Calculated properties

crystal & space group & functional & remark & D(E) averaged from about 0.4 eV below to about 0.4 eV above E$_{F}$ [states/eV per atom] \\
\hline
Ag7Cu & P-1 & HSE & doubtful: the k-mesh, or the interpolation on it, may be too coarse & 0.208 \\